{"compound": "Mn-Fe-Co compound MnFeCo₆", "space_group": "Pmm2", "system": "1/1 SL", "method": "DFT (PBE)", "remark": "doubtful", "mean separation ⟨d⟩ between manganese and its 12 closest neighbors [Å]": 2.484}